Computed values

At the r2SCAN meta-GGA level, the recoil ejection of MoO2 from the surface of O-substituted monolayer MoS₂ (2.9 O per nm² on S sites) (MoO₂ incl. shared ligands, outward surface-normal kick, 4 Mo-S, 4 O-Mo surface bonds, Mo 1.66 Å below the top atom, 1.40 nm² cell, 0 K) shows an average net atomic charge (Bader) per S atom bonded to it before the recoil is applied of -0.55 e.